Task: estimate the HSE06 ΔSCF on r2SCAN+rVV10 geometries result for an As atom (bonded to 3 H, and to Ga of the surface) of intact adsorbed AsH3 on pristine GaN(10-10) (adsorbate coverage of 1.01 per nm²) (remark: its lab check passed, but had no case like this; its calibration, in a metal, may not carry over).
Answer: core-level As 3d5/2 binding energy (from the vacuum level of the adsorbate-free surface, calibrated to one measured line) 48.60 eV

Q: What does r2SCAN ΔSCF on r2SCAN+rVV10 geometries give for a surface Co atom (bonded to 9 Co, and to Cl and W of the adsorbate; 0.1 Å above the adsorbate-free surface's top heavy atom; one of 2 alike) beside reacted WOCl4 (split into Cl3OW (on Co) and Cl (on Co)) on adsorbate-free Co(0001) (adsorbate coverage of 1.19 per nm²) (remark: its lab check passed, but had no case like this; other products may be lower; about the mean of a spin-split line)?
A: The core-level Co 2p3/2 binding-energy shift (relative to the substrate's own line) is -0.20 eV, the initial-state part of the Co 2p3/2 shift (relative to the substrate's own line) is -0.18 eV and the final-state (screening) part of the Co 2p3/2 shift (relative to the substrate's own line) is -0.02 eV.